compound, space group, case, theory, remark, substitution energy [eV]
chalcopyrite ZnGeP2, -, "Ag_Zn defect, site fraction 1/10", r²SCAN, -, 1.79
SnGe5, P2_1/m, "Ga_Sn defect, site fraction 1/8", r²SCAN, -, -0.19
InScLa2O6, P2_1/c, "Sn_In defect, site fraction 1/4", PBEsol, -, 1.40
AlGa6P2As5, Cm, "Zn_Ga defect (site 6 of 6), site fraction 1/12", r²SCAN, -, 0.91
ordered Hg0.5Zn0.5O, I-42d, "In_Hg defect, site fraction 1/8", r²SCAN, -, -3.16
AlGa2AsSb2, Cm, "Ge_Al defect, site fraction 1/6", r²SCAN, doubtful, 1.34
NbZr2Se6, -, "As_Se defect (next to 1 Nb and 2 Zr) in a sheet, site fraction 1/18", r2SCAN+D3(BJ)-ATM, -, 1.37
GaRh4Sc3, R-3m, "Al_Ga defect, site fraction 1/4", HSE06, -, -0.46